Task: estimate the DFT-r2SCAN result for Ca4Zn2Ni3Ru [#8].
Answer: mean distance from Ni to its 10 nearest neighbours 2.816 Å and mean distance from Ru to its 10 nearest neighbours 2.823 Å